Relaxed structures from a DFT study of Sn on Si's site at the threading edge (a-type) dislocation in SiC (P63mc)

They can include metastable forms and reference structures, such as a clean host or a free molecule. Learned potentials proposed many of the starting structures, and made any amorphous part.

The defect in the dipole's cell (C240Si239Sn), relaxed in r2SCAN:
480
Lattice="13.9724 -16.1839 0.0157 16.7774 16.1839 -0.0009 0 0 10.0766" pbc="T T T"
Si 3.007 -3.27 0.005
Si 8.91 -3.331 0.008
Si 11.864 -3.202 0.007
Si 9.962 -0.528 0.006
Si 26.478 -0.412 0.016
Si 23.313 -0.298 0.032
Si 4.045 2.104 0.009
Si 7.657 2.091 0.022
Si 4.809 -0.774 0.075
Si 7.12 -0.804 0.111
Si 19.18 -0.257 0.064
C 5.96 -3.471 1.849
C 16.857 2.402 1.843
C 19.712 2.63 1.825
C 14.832 -13.971 1.901
C 10.42 -11.256 1.892
C 13.488 -11.282 1.899
C 16.623 -11.32 1.908
C 9.001 -8.59 1.883
C 12.037 -8.61 1.893
C 15.115 -8.598 1.901
C 18.233 -8.578 1.907
C 21.333 -8.551 1.909
C 7.487 -6.006 1.876
C 10.509 -5.964 1.887
C 13.535 -5.91 1.896
C 16.621 -5.857 1.9
C 22.89 -5.76 1.906
C 19.758 -5.745 1.911
C 8.915 -3.366 1.883
C 3.02 -3.263 1.887
C 11.863 -3.228 1.895
C 14.9 -3.172 1.897
C 18.031 -3.078 1.897
C 24.595 -3.081 1.905
C 21.363 -2.943 1.904
C 7.306 -0.764 1.935
C 4.678 -0.682 1.925
C 1.827 -0.496 1.876
C 10.048 -0.55 1.885
C 12.994 -0.463 1.889
C 16.013 -0.396 1.886
C 26.489 -0.419 1.908
C 29.569 -0.448 1.901
C 23.345 -0.321 1.932
C 19.006 -0.143 1.906
C 4.099 2.094 1.896
C 7.509 2.053 1.903
C 10.788 2.208 1.891
C 28.496 2.244 1.896
C 13.895 2.293 1.877
C 25.468 2.299 1.888
C 22.597 2.515 1.855
C 5.819 4.807 1.893
C 8.981 4.879 1.9
C 12.107 4.97 1.888
C 15.159 5.038 1.875
C 24.197 5.04 1.877
C 18.145 5.129 1.867
C 21.182 5.153 1.877
C 10.468 7.669 1.891
C 13.56 7.699 1.884
C 16.604 7.728 1.878
C 19.648 7.702 1.877
C 22.726 7.658 1.877
C 21.2 10.221 1.874
C 18.173 10.336 1.882
C 12.048 10.387 1.888
C 15.13 10.382 1.884
C 16.81 13.032 1.886
C 13.75 13.062 1.887
Si 13.194 -14.864 2.529
Si 11.911 -12.166 2.527
Si 15.011 -12.189 2.525
Si 10.497 -9.493 2.526
Si 13.562 -9.5 2.527
Si 16.668 -9.502 2.527
Si 19.789 -9.519 2.526
Si 9.004 -6.855 2.523
Si 5.95 -6.811 2.522
Si 12.033 -6.84 2.525
Si 15.096 -6.794 2.526
Si 18.211 -6.728 2.529
Si 21.321 -6.692 2.532
Si 7.46 -4.291 2.515
Si 4.45 -4.245 2.515
Si 10.43 -4.212 2.521
Si 13.422 -4.121 2.524
Si 16.515 -4.046 2.53
Si 26.127 -4.007 2.533
Si 19.706 -3.876 2.541
Si 22.958 -3.938 2.541
Si 5.983 -1.77 2.51
Si 8.739 -1.622 2.52
Si 3.189 -1.502 2.533
Si 11.591 -1.442 2.52
Si 14.592 -1.38 2.521
Si 17.688 -1.287 2.522
Si 24.854 -1.309 2.545
Si 27.973 -1.349 2.534
Si 5.708 0.977 2.471
Si 9.298 1.17 2.504
Si 2.361 1.253 2.506
Si 12.458 1.313 2.511
Si 15.494 1.383 2.508
Si 23.902 1.449 2.542
Si 26.902 1.353 2.531
Si 18.402 1.569 2.491
Si 4.206 3.909 2.501
Si 7.424 3.888 2.499
Si 10.6 4.011 2.508
Si 13.69 4.083 2.509
Si 25.64 4.072 2.525
Si 16.699 4.16 2.507
Si 19.666 4.329 2.522
Si 22.66 4.256 2.53
Si 8.93 6.714 2.515
Si 12.036 6.773 2.514
Si 15.099 6.81 2.513
Si 24.235 6.774 2.523
Si 18.121 6.858 2.517
Si 21.182 6.865 2.522
Si 19.663 9.424 2.52
Si 10.476 9.489 2.517
Si 13.582 9.484 2.516
Si 16.634 9.478 2.518
Si 18.264 12.084 2.52
Si 15.248 12.15 2.518
Si 17.049 14.805 2.517
Si 21.702 -1.2 2.615
Si 21.106 1.889 2.629
C 5.963 -1.858 4.327
C 18.346 1.632 4.339
C 13.242 -14.869 4.428
C 11.932 -12.176 4.423
C 15.028 -12.193 4.425
C 10.504 -9.505 4.417
C 13.569 -9.509 4.423
C 16.673 -9.506 4.429
C 19.792 -9.532 4.435
C 9.005 -6.869 4.406
C 12.03 -6.854 4.416
C 5.947 -6.818 4.401
C 15.089 -6.807 4.426
C 18.213 -6.737 4.435
C 21.325 -6.701 4.438
C 4.444 -4.271 4.387
C 7.46 -4.321 4.391
C 10.425 -4.239 4.405
C 13.399 -4.138 4.419
C 16.492 -4.071 4.434
C 26.144 -4.011 4.435
C 19.72 -3.87 4.447
C 8.767 -1.699 4.401
C 3.232 -1.523 4.408
C 11.551 -1.469 4.414
C 14.552 -1.4 4.416
C 28.022 -1.358 4.428
C 17.624 -1.346 4.381
C 24.888 -1.311 4.43
C 5.649 1.056 4.415
C 9.271 1.171 4.421
C 2.398 1.257 4.417
C 12.402 1.301 4.414
C 26.95 1.342 4.423
C 15.436 1.363 4.405
C 23.946 1.424 4.42
C 21.109 1.707 4.375
C 4.21 3.918 4.411
C 7.414 3.861 4.414
C 10.585 4 4.412
C 13.669 4.068 4.409
C 25.653 4.058 4.419
C 16.68 4.157 4.404
C 22.667 4.23 4.406
C 19.667 4.333 4.397
C 8.924 6.7 4.418
C 12.032 6.762 4.414
C 15.094 6.804 4.408
C 24.237 6.767 4.407
C 18.116 6.855 4.4
C 21.183 6.862 4.398
C 19.661 9.415 4.397
C 10.48 9.478 4.421
C 13.588 9.479 4.413
C 16.64 9.475 4.405
C 15.271 12.144 4.41
C 18.281 12.075 4.4
C 17.1 14.791 4.412
C 22.962 -3.949 4.451
C 21.649 -1.201 4.459
Sn 19.483 -0.226 4.885
Si 14.865 -13.976 5.048
Si 10.434 -11.264 5.048
Si 13.503 -11.289 5.046
Si 16.631 -11.324 5.041
Si 9.002 -8.598 5.045
Si 12.04 -8.619 5.045
Si 15.115 -8.605 5.045
Si 18.233 -8.588 5.046
Si 21.333 -8.565 5.048
Si 7.484 -6.023 5.042
Si 10.503 -5.979 5.044
Si 13.524 -5.92 5.044
Si 16.608 -5.869 5.048
Si 19.755 -5.76 5.048
Si 5.957 -3.516 5.045
Si 8.905 -3.421 5.048
Si 3.046 -3.277 5.034
Si 11.834 -3.244 5.042
Si 14.866 -3.182 5.042
Si 17.987 -3.075 5.047
Si 4.794 -0.697 5.001
Si 12.938 -0.478 5.042
Si 15.991 -0.409 5.028
Si 23.415 -0.318 5.044
Si 7.504 2.01 5.039
Si 4.102 2.108 5.022
Si 10.765 2.2 5.035
Si 13.864 2.271 5.034
Si 16.836 2.379 5.031
Si 22.587 2.483 5.043
Si 19.697 2.609 5.023
Si 5.82 4.795 5.03
Si 8.974 4.855 5.026
Si 12.099 4.954 5.03
Si 15.149 5.026 5.031
Si 24.199 5.033 5.046
Si 18.137 5.122 5.036
Si 21.181 5.145 5.034
Si 10.47 7.651 5.033
Si 13.562 7.689 5.034
Si 16.605 7.721 5.035
Si 19.647 7.695 5.036
Si 22.723 7.651 5.041
Si 21.198 10.209 5.039
Si 18.183 10.33 5.035
Si 12.061 10.378 5.037
Si 15.145 10.375 5.036
Si 16.843 13.024 5.036
Si 13.784 13.056 5.037
Si 22.902 -5.779 5.054
Si 24.623 -3.088 5.059
Si 21.388 -2.988 5.071
Si 7.28 -1.024 5.097
Si 9.981 -0.566 5.061
Si 1.906 -0.503 5.057
Si 29.635 -0.454 5.055
Si 26.556 -0.423 5.051
Si 28.534 2.236 5.05
Si 25.503 2.288 5.055
C 14.854 -13.973 6.943
C 10.433 -11.251 6.933
C 13.497 -11.278 6.936
C 16.623 -11.317 6.937
C 9.007 -8.575 6.924
C 12.039 -8.601 6.932
C 15.114 -8.597 6.938
C 18.234 -8.59 6.945
C 21.334 -8.562 6.947
C 7.488 -5.994 6.916
C 10.499 -5.947 6.925
C 13.526 -5.904 6.934
C 16.616 -5.863 6.944
C 19.753 -5.761 6.948
C 5.956 -3.496 6.906
C 3.039 -3.276 6.904
C 8.877 -3.349 6.914
C 11.826 -3.222 6.926
C 14.873 -3.173 6.934
C 18.015 -3.086 6.95
C 5.134 -0.783 6.875
C 6.778 -0.809 6.888
C 9.821 -0.552 6.939
C 2.027 -0.51 6.939
C 12.894 -0.472 6.929
C 29.662 -0.454 6.942
C 15.946 -0.423 6.917
C 26.574 -0.424 6.94
C 23.516 -0.342 6.918
C 4.102 2.109 6.926
C 7.591 2.084 6.936
C 10.807 2.222 6.931
C 28.528 2.242 6.939
C 13.89 2.285 6.924
C 25.505 2.298 6.939
C 16.882 2.351 6.919
C 19.743 2.585 6.896
C 22.628 2.557 6.9
C 5.83 4.786 6.932
C 8.999 4.892 6.922
C 12.115 4.978 6.923
C 15.168 5.03 6.919
C 18.156 5.127 6.913
C 24.206 5.063 6.923
C 21.182 5.188 6.9
C 10.471 7.674 6.928
C 13.566 7.703 6.924
C 16.61 7.732 6.917
C 19.646 7.719 6.911
C 22.726 7.679 6.916
C 21.197 10.229 6.912
C 18.179 10.343 6.915
C 12.049 10.394 6.93
C 15.14 10.388 6.923
C 16.84 13.035 6.92
C 13.768 13.065 6.926
C 22.879 -5.75 6.954
C 24.587 -3.07 6.954
C 21.311 -2.901 6.971
C 18.996 -0.344 7.015
Si 4.581 -2.491 7.545
Si 17.351 0.566 7.546
Si 21.19 3.492 7.544
Si 13.346 -13.055 7.569
Si 16.515 -13.117 7.57
Si 11.986 -10.372 7.566
Si 15.078 -10.398 7.566
Si 18.227 -10.443 7.567
Si 8.964 -10.309 7.567
Si 7.492 -7.707 7.563
Si 10.524 -7.701 7.565
Si 13.568 -7.695 7.565
Si 16.661 -7.682 7.566
Si 19.776 -7.626 7.568
Si 5.959 -5.179 7.563
Si 8.968 -5.094 7.567
Si 11.974 -5.006 7.562
Si 15.03 -4.971 7.563
Si 18.136 -4.899 7.563
Si 24.482 -4.873 7.57
Si 21.309 -4.794 7.575
Si 7.347 -2.546 7.568
Si 10.257 -2.332 7.563
Si 13.272 -2.261 7.559
Si 16.349 -2.207 7.558
Si 26.241 -2.198 7.57
Si 19.514 -2.078 7.598
Si 23.055 -2.094 7.574
Si 3.754 0.337 7.566
Si 8.1 0.333 7.585
Si 0.549 0.442 7.561
Si 11.254 0.446 7.565
Si 14.327 0.504 7.553
Si 25.133 0.531 7.571
Si 28.19 0.474 7.572
Si 20.114 0.912 7.607
Si 22.322 0.864 7.559
Si 5.84 2.918 7.569
Si 9.135 3.084 7.556
Si 12.293 3.185 7.554
Si 15.335 3.247 7.55
Si 27.062 3.169 7.571
Si 24.125 3.334 7.562
Si 18.25 3.392 7.55
Si 7.391 5.762 7.553
Si 10.526 5.852 7.552
Si 13.618 5.913 7.552
Si 16.639 5.979 7.554
Si 19.655 6.003 7.556
Si 22.715 5.967 7.562
Si 21.188 8.518 7.558
Si 8.904 8.582 7.555
Si 12.019 8.592 7.554
Si 15.094 8.615 7.554
Si 18.139 8.6 7.554
Si 19.726 11.164 7.555
Si 13.627 11.285 7.555
Si 16.699 11.266 7.555
Si 18.419 13.902 7.555
Si 15.371 13.958 7.554
C 8.953 -10.304 9.448
C 7.495 -7.691 9.442
C 5.963 -5.149 9.434
C 8.985 -5.077 9.449
C 4.523 -2.478 9.428
C 7.404 -2.505 9.434
C 3.562 0.364 9.435
C 8.297 0.371 9.441
C 11.361 0.469 9.448
C 14.412 0.524 9.447
C 17.469 0.605 9.444
C 15.371 3.274 9.432
C 24.096 3.336 9.434
C 18.295 3.401 9.415
C 21.204 3.545 9.409
C 13.63 5.928 9.446
C 16.652 5.987 9.438
C 19.661 6.021 9.435
C 22.721 5.985 9.438
C 21.194 8.53 9.44
C 15.091 8.624 9.446
C 18.136 8.608 9.442
C 19.713 11.169 9.445
C 16.682 11.275 9.448
C 18.368 13.913 9.446
C 15.323 13.965 9.449
C 14.422 -15.731 9.461
C 16.483 -13.109 9.473
C 13.307 -13.045 9.465
C 11.972 -10.364 9.459
C 15.066 -10.391 9.467
C 18.226 -10.444 9.474
C 10.526 -7.694 9.452
C 13.569 -7.685 9.462
C 16.665 -7.676 9.468
C 19.775 -7.616 9.474
C 11.99 -4.99 9.457
C 15.048 -4.958 9.462
C 18.152 -4.89 9.466
C 24.468 -4.864 9.471
C 21.31 -4.791 9.481
C 10.307 -2.308 9.452
C 13.322 -2.245 9.457
C 16.4 -2.192 9.462
C 26.194 -2.191 9.47
C 19.589 -2.081 9.512
C 23.007 -2.09 9.48
C 25.006 0.543 9.473
C 28.106 0.482 9.466
C 20.423 0.915 9.474
C 22.044 0.872 9.45
C 5.843 2.877 9.466
C 9.166 3.102 9.463
C 12.33 3.204 9.451
C 27.023 3.181 9.457
C 7.391 5.765 9.46
C 10.535 5.866 9.456
C 8.903 8.591 9.459
C 12.016 8.603 9.452
C 13.609 11.294 9.451
Si 14.804 -13.968 10.087
Si 13.477 -11.27 10.086
Si 16.607 -11.312 10.088
Si 10.413 -11.24 10.084
Si 8.999 -8.567 10.082
Si 12.035 -8.592 10.083
Si 15.111 -8.588 10.084
Si 18.231 -8.585 10.085
Si 21.333 -8.554 10.087
Si 7.488 -5.972 10.081
Si 10.509 -5.938 10.082
Si 13.537 -5.89 10.082
Si 16.626 -5.847 10.081
Si 19.749 -5.759 10.087
Si 22.878 -5.748 10.083
Si 5.957 -3.433 10.064
Si 14.912 -3.151 10.081
Si 18.046 -3.068 10.085
Si 24.561 -3.058 10.083
Si 21.306 -2.926 10.077
Si 1.898 -0.5 10.069
Si 12.985 -0.452 10.079
Si 16.047 -0.391 10.078
Si 29.58 -0.445 10.089
Si 10.864 2.235 10.077
Si 28.477 2.25 10.087
Si 13.95 2.302 10.068
Si 25.449 2.312 10.083
Si 16.938 2.376 10.052
Si 19.817 2.593 10.057
Si 22.566 2.551 10.063
Si 5.83 4.785 10.07
Si 9.014 4.904 10.076
Si 12.136 4.99 10.072
Si 15.188 5.042 10.067
Si 18.18 5.128 10.068
Si 24.187 5.063 10.077
Si 21.186 5.206 10.08
Si 10.477 7.681 10.071
Si 13.57 7.711 10.071
Si 16.615 7.734 10.073
Si 19.649 7.731 10.077
Si 22.729 7.691 10.079
Si 21.201 10.249 10.078
Si 18.169 10.347 10.076
Si 12.041 10.402 10.071
Si 15.13 10.393 10.073
Si 16.805 13.044 10.076
Si 13.736 13.075 10.073

The defect in the dipole's cell (C240Si239Sn), relaxed in r2SCAN:
480
Lattice="13.9724 -16.1839 0.0157 16.7774 16.1839 -0.0009 0 0 10.0766" pbc="T T T"
Si 2.999 -3.269 0.006
Si 8.903 -3.325 0.01
Si 11.856 -3.198 0.009
Si 9.956 -0.524 0.007
Si 12.98 -0.453 0.007
Si 16.043 -0.402 0.013
Si 26.475 -0.4 0.014
Si 19.159 -0.269 0.025
Si 23.334 -0.27 0.021
Si 4.047 2.102 0.011
Si 7.662 2.093 0.024
Si 10.871 2.237 0.004
Si 9.02 4.905 0.002
Si 21.19 5.208 0.006
Si 4.8 -0.775 0.076
Si 7.109 -0.8 0.111
C 5.952 -3.471 1.85
C 19.733 2.605 1.829
C 22.659 2.58 1.831
C 14.838 -13.97 1.899
C 13.496 -11.277 1.897
C 16.627 -11.324 1.907
C 10.437 -11.236 1.887
C 9.009 -8.572 1.881
C 12.041 -8.599 1.892
C 15.115 -8.597 1.9
C 18.227 -8.59 1.906
C 21.332 -8.556 1.909
C 7.484 -6 1.877
C 10.506 -5.951 1.887
C 13.53 -5.906 1.896
C 16.612 -5.863 1.901
C 19.735 -5.779 1.911
C 22.877 -5.756 1.911
C 8.905 -3.355 1.886
C 3.01 -3.264 1.887
C 11.855 -3.221 1.896
C 14.888 -3.174 1.899
C 18.011 -3.09 1.904
C 21.283 -3.057 1.863
C 24.562 -3.064 1.905
C 7.288 -0.754 1.939
C 4.668 -0.687 1.926
C 1.821 -0.496 1.875
C 10.041 -0.543 1.887
C 12.994 -0.462 1.894
C 16.025 -0.411 1.904
C 26.494 -0.406 1.906
C 29.567 -0.445 1.899
C 19.038 -0.205 1.886
C 23.453 -0.215 1.877
C 4.107 2.09 1.896
C 7.523 2.056 1.905
C 10.803 2.212 1.895
C 13.915 2.288 1.888
C 25.506 2.338 1.877
C 28.509 2.254 1.89
C 16.903 2.369 1.874
C 5.824 4.803 1.894
C 8.989 4.88 1.902
C 12.118 4.97 1.893
C 15.176 5.026 1.885
C 18.156 5.12 1.872
C 24.22 5.072 1.872
C 21.187 5.157 1.88
C 10.469 7.672 1.894
C 13.563 7.698 1.889
C 16.606 7.723 1.882
C 19.646 7.703 1.879
C 22.725 7.664 1.878
C 21.193 10.222 1.875
C 18.166 10.335 1.883
C 12.037 10.395 1.889
C 15.124 10.382 1.885
C 16.799 13.033 1.886
C 13.734 13.066 1.887
Si 13.2 -14.861 2.526
Si 11.92 -12.158 2.523
Si 15.015 -12.19 2.523
Si 10.504 -9.479 2.523
Si 13.564 -9.496 2.526
Si 16.666 -9.509 2.526
Si 19.789 -9.524 2.526
Si 5.945 -6.805 2.522
Si 9.004 -6.842 2.524
Si 12.029 -6.832 2.525
Si 15.089 -6.796 2.526
Si 18.199 -6.747 2.528
Si 21.314 -6.697 2.531
Si 7.452 -4.286 2.516
Si 4.441 -4.245 2.515
Si 10.421 -4.202 2.523
Si 13.411 -4.12 2.526
Si 16.499 -4.054 2.529
Si 26.098 -3.993 2.533
Si 19.684 -3.925 2.533
Si 22.901 -3.91 2.534
Si 5.97 -1.774 2.511
Si 8.727 -1.61 2.523
Si 3.179 -1.505 2.533
Si 11.584 -1.437 2.523
Si 14.587 -1.386 2.525
Si 17.698 -1.305 2.536
Si 24.827 -1.282 2.536
Si 27.966 -1.343 2.53
Sn 21.271 -0.931 2.534
Si 5.726 0.961 2.469
Si 9.31 1.181 2.507
Si 2.365 1.251 2.505
Si 12.47 1.314 2.517
Si 15.514 1.371 2.52
Si 26.916 1.365 2.524
Si 18.461 1.507 2.516
Si 23.949 1.495 2.519
Si 4.212 3.904 2.5
Si 7.431 3.889 2.501
Si 10.609 4.014 2.512
Si 13.701 4.08 2.516
Si 16.721 4.143 2.516
Si 25.661 4.098 2.519
Si 19.678 4.313 2.524
Si 22.691 4.293 2.526
Si 8.932 6.716 2.516
Si 12.038 6.776 2.517
Si 15.104 6.805 2.518
Si 24.246 6.797 2.521
Si 18.124 6.852 2.52
Si 21.18 6.869 2.523
Si 19.657 9.425 2.521
Si 10.463 9.5 2.517
Si 13.573 9.489 2.517
Si 16.628 9.478 2.52
Si 18.253 12.084 2.521
Si 15.233 12.154 2.518
Si 17.042 14.806 2.515
Si 21.191 1.966 2.616
C 5.954 -1.86 4.328
C 21.189 1.826 4.332
C 13.246 -14.866 4.425
C 11.938 -12.168 4.419
C 15.031 -12.192 4.423
C 10.507 -9.492 4.415
C 13.57 -9.504 4.421
C 16.671 -9.509 4.428
C 19.791 -9.533 4.435
C 9.005 -6.854 4.406
C 5.941 -6.814 4.402
C 12.026 -6.846 4.416
C 15.084 -6.803 4.426
C 18.201 -6.744 4.435
C 21.314 -6.698 4.438
C 4.434 -4.271 4.388
C 7.453 -4.316 4.392
C 10.416 -4.228 4.406
C 13.389 -4.135 4.421
C 16.48 -4.06 4.433
C 26.118 -3.996 4.436
C 19.686 -3.889 4.447
C 22.907 -3.888 4.449
C 8.754 -1.685 4.404
C 3.221 -1.525 4.408
C 11.545 -1.463 4.418
C 14.545 -1.406 4.42
C 28.003 -1.353 4.424
C 17.681 -1.315 4.424
C 24.831 -1.289 4.426
C 5.66 1.048 4.414
C 9.282 1.179 4.423
C 2.401 1.256 4.416
C 12.417 1.303 4.421
C 15.461 1.353 4.416
C 23.967 1.449 4.409
C 26.959 1.353 4.417
C 18.424 1.467 4.41
C 4.215 3.915 4.411
C 7.421 3.864 4.415
C 10.594 4.003 4.416
C 13.68 4.064 4.416
C 16.709 4.118 4.413
C 25.666 4.077 4.414
C 19.667 4.295 4.402
C 22.696 4.277 4.403
C 8.925 6.704 4.419
C 12.03 6.767 4.417
C 15.099 6.791 4.413
C 18.118 6.843 4.404
C 24.246 6.792 4.405
C 21.177 6.859 4.399
C 19.653 9.414 4.399
C 10.462 9.498 4.421
C 13.579 9.481 4.416
C 16.633 9.471 4.407
C 15.256 12.146 4.411
C 18.27 12.075 4.401
C 17.089 14.792 4.411
C 21.35 -1.072 4.659
Si 14.868 -13.975 5.047
Si 10.444 -11.252 5.044
Si 13.508 -11.285 5.043
Si 16.633 -11.326 5.04
Si 9.008 -8.582 5.044
Si 12.041 -8.611 5.044
Si 15.115 -8.604 5.044
Si 18.229 -8.592 5.046
Si 21.331 -8.561 5.048
Si 7.479 -6.018 5.042
Si 10.499 -5.968 5.044
Si 13.518 -5.917 5.045
Si 16.602 -5.868 5.048
Si 19.74 -5.766 5.048
Si 22.876 -5.747 5.049
Si 5.948 -3.515 5.046
Si 8.894 -3.41 5.049
Si 3.035 -3.278 5.035
Si 11.826 -3.239 5.044
Si 14.856 -3.186 5.046
Si 4.782 -0.703 5.002
Si 12.931 -0.476 5.048
Si 15.968 -0.417 5.043
Si 26.533 -0.41 5.042
Si 7.515 2.016 5.04
Si 4.106 2.105 5.022
Si 10.775 2.205 5.04
Si 28.54 2.242 5.046
Si 13.878 2.271 5.043
Si 16.878 2.338 5.05
Si 25.518 2.304 5.048
Si 22.645 2.538 5.04
Si 19.744 2.559 5.041
Si 5.822 4.795 5.031
Si 8.979 4.859 5.028
Si 12.105 4.959 5.035
Si 15.165 5.008 5.039
Si 18.151 5.107 5.044
Si 21.184 5.139 5.033
Si 24.222 5.063 5.046
Si 10.465 7.664 5.034
Si 13.563 7.689 5.037
Si 16.607 7.716 5.038
Si 19.644 7.694 5.038
Si 22.721 7.655 5.04
Si 21.19 10.209 5.04
Si 18.175 10.329 5.036
Si 12.047 10.39 5.036
Si 15.136 10.376 5.037
Si 16.83 13.025 5.036
Si 13.766 13.062 5.035
Si 17.989 -3.093 5.052
Si 24.585 -3.064 5.053
Si 21.301 -2.928 5.097
Si 7.262 -1.008 5.095
Si 9.974 -0.56 5.065
Si 1.897 -0.504 5.056
Si 29.623 -0.451 5.052
Si 23.346 -0.276 5.055
Si 19.086 -0.238 5.063
C 14.857 -13.971 6.94
C 13.502 -11.273 6.933
C 16.626 -11.317 6.935
C 10.441 -11.239 6.929
C 9.011 -8.563 6.923
C 12.041 -8.593 6.93
C 15.114 -8.594 6.937
C 18.231 -8.594 6.945
C 21.333 -8.562 6.947
C 7.484 -5.988 6.916
C 10.497 -5.938 6.925
C 13.522 -5.9 6.934
C 16.611 -5.862 6.944
C 19.741 -5.769 6.947
C 22.87 -5.743 6.948
C 5.949 -3.494 6.907
C 3.031 -3.276 6.905
C 8.87 -3.342 6.915
C 11.819 -3.217 6.928
C 14.865 -3.174 6.937
C 5.126 -0.783 6.876
C 6.77 -0.806 6.89
C 2.021 -0.51 6.938
C 9.817 -0.547 6.942
C 12.89 -0.471 6.934
C 29.657 -0.451 6.939
C 15.937 -0.427 6.929
C 26.571 -0.418 6.93
C 18.964 -0.327 6.925
C 23.516 -0.327 6.924
C 4.105 2.108 6.926
C 7.597 2.086 6.937
C 10.815 2.225 6.935
C 28.534 2.248 6.934
C 13.901 2.283 6.933
C 16.895 2.343 6.931
C 25.518 2.313 6.929
C 19.757 2.585 6.902
C 22.644 2.575 6.898
C 5.833 4.786 6.932
C 9.004 4.893 6.924
C 12.122 4.979 6.927
C 15.178 5.024 6.926
C 18.163 5.121 6.919
C 24.217 5.08 6.92
C 21.186 5.19 6.9
C 10.47 7.678 6.929
C 13.567 7.703 6.927
C 16.611 7.729 6.921
C 19.644 7.719 6.913
C 22.725 7.685 6.915
C 21.191 10.231 6.913
C 18.173 10.343 6.916
C 12.041 10.399 6.931
C 15.134 10.389 6.924
C 16.831 13.036 6.92
C 13.756 13.07 6.925
C 18.002 -3.09 6.95
C 24.568 -3.061 6.952
C 21.282 -2.914 6.995
Si 4.572 -2.491 7.546
Si 21.202 3.497 7.547
Si 13.351 -13.05 7.566
Si 16.517 -13.118 7.569
Si 11.992 -10.364 7.564
Si 15.081 -10.396 7.564
Si 18.228 -10.445 7.567
Si 8.974 -10.296 7.565
Si 7.492 -7.701 7.563
Si 10.527 -7.692 7.564
Si 13.569 -7.691 7.564
Si 16.661 -7.683 7.566
Si 19.772 -7.631 7.567
Si 5.953 -5.176 7.563
Si 8.963 -5.087 7.567
Si 11.971 -5.001 7.564
Si 15.025 -4.972 7.565
Si 18.131 -4.904 7.567
Si 24.471 -4.864 7.57
Si 21.297 -4.803 7.575
Si 7.338 -2.541 7.569
Si 10.25 -2.328 7.565
Si 13.265 -2.26 7.563
Si 16.339 -2.213 7.564
Si 26.227 -2.19 7.567
Si 19.509 -2.088 7.576
Si 23.039 -2.084 7.58
Si 3.748 0.338 7.566
Si 8.095 0.335 7.586
Si 0.545 0.443 7.559
Si 11.251 0.448 7.569
Si 14.322 0.501 7.565
Si 25.139 0.547 7.56
Si 28.187 0.48 7.566
Si 17.335 0.57 7.563
Si 20.122 0.898 7.558
Si 22.329 0.881 7.556
Si 5.843 2.919 7.569
Si 9.14 3.086 7.558
Si 12.3 3.186 7.56
Si 15.346 3.244 7.562
Si 27.072 3.181 7.564
Si 18.264 3.388 7.559
Si 24.142 3.35 7.558
Si 7.394 5.763 7.553
Si 10.53 5.856 7.554
Si 13.625 5.913 7.557
Si 16.646 5.977 7.56
Si 19.661 6.004 7.559
Si 22.72 5.973 7.56
Si 21.186 8.52 7.559
Si 8.902 8.588 7.553
Si 12.018 8.597 7.555
Si 15.093 8.617 7.557
Si 18.137 8.6 7.557
Si 19.72 11.165 7.556
Si 13.619 11.29 7.555
Si 16.692 11.267 7.555
Si 18.41 13.903 7.555
Si 15.361 13.961 7.553
C 8.964 -10.29 9.444
C 7.495 -7.686 9.442
C 5.958 -5.146 9.435
C 8.981 -5.07 9.45
C 4.515 -2.478 9.429
C 7.396 -2.501 9.436
C 3.557 0.364 9.434
C 8.293 0.372 9.443
C 20.415 0.899 9.442
C 22.043 0.886 9.441
C 27.038 3.196 9.449
C 15.387 3.264 9.448
C 18.303 3.395 9.423
C 24.112 3.354 9.423
C 21.206 3.546 9.411
C 16.659 5.984 9.443
C 19.665 6.022 9.438
C 22.724 5.99 9.437
C 21.192 8.532 9.441
C 15.092 8.624 9.449
C 18.134 8.608 9.444
C 19.707 11.17 9.445
C 16.676 11.277 9.449
C 18.361 13.913 9.446
C 15.314 13.969 9.449
C 14.419 -15.728 9.459
C 16.487 -13.109 9.472
C 13.315 -13.039 9.461
C 11.981 -10.354 9.456
C 15.072 -10.388 9.466
C 18.229 -10.448 9.473
C 10.529 -7.684 9.451
C 13.572 -7.68 9.461
C 16.666 -7.677 9.468
C 19.772 -7.626 9.473
C 11.988 -4.984 9.458
C 15.044 -4.958 9.463
C 18.145 -4.894 9.47
C 24.458 -4.858 9.471
C 21.298 -4.813 9.469
C 10.301 -2.304 9.454
C 13.315 -2.243 9.46
C 16.388 -2.196 9.466
C 26.182 -2.181 9.468
C 19.562 -2.078 9.486
C 22.99 -2.079 9.487
C 11.36 0.47 9.452
C 14.414 0.52 9.458
C 28.107 0.49 9.461
C 17.467 0.594 9.453
C 25.021 0.566 9.451
C 5.848 2.876 9.466
C 9.174 3.102 9.466
C 12.342 3.203 9.458
C 7.395 5.762 9.461
C 10.542 5.866 9.459
C 13.639 5.926 9.452
C 8.903 8.59 9.459
C 12.017 8.605 9.455
C 13.602 11.297 9.451
Si 14.808 -13.966 10.085
Si 13.483 -11.266 10.083
Si 16.61 -11.313 10.087
Si 10.424 -11.227 10.08
Si 9.004 -8.556 10.081
Si 12.038 -8.584 10.082
Si 15.112 -8.587 10.084
Si 18.231 -8.591 10.085
Si 21.334 -8.556 10.087
Si 7.485 -5.967 10.082
Si 10.506 -5.93 10.083
Si 13.534 -5.887 10.083
Si 16.621 -5.851 10.083
Si 19.743 -5.773 10.087
Si 22.87 -5.748 10.088
Si 5.949 -3.431 10.065
Si 14.901 -3.155 10.083
Si 18.031 -3.071 10.085
Si 21.284 -2.956 10.066
Si 24.542 -3.047 10.088
Si 1.891 -0.499 10.068
Si 29.576 -0.441 10.088
Si 13.959 2.298 10.078
Si 25.467 2.33 10.074
Si 28.484 2.257 10.082
Si 16.956 2.366 10.072
Si 19.826 2.579 10.051
Si 22.585 2.568 10.052
Si 5.834 4.783 10.071
Si 12.143 4.991 10.077
Si 15.198 5.039 10.075
Si 18.188 5.125 10.072
Si 24.199 5.078 10.074
Si 10.477 7.684 10.074
Si 13.571 7.713 10.074
Si 16.616 7.734 10.076
Si 19.649 7.733 10.079
Si 22.729 7.696 10.079
Si 18.163 10.348 10.078
Si 21.196 10.251 10.078
Si 12.032 10.409 10.072
Si 15.123 10.397 10.074
Si 16.795 13.046 10.076
Si 13.723 13.081 10.073
